DFT results

tetragonal GeIn2O6Zn in P4/mmm; MACE-MPA-0 (machine-learned potential); volume per atom 11 Å³/atom
monoclinic Cl2HgSSb2Se in Cm, +1% biaxial strain parallel to (100); PBEsol; energy relative to the unstrained structure 0.378 meV/atom; half-trace of the in-plane stress tensor (compression negative) 0.357 GPa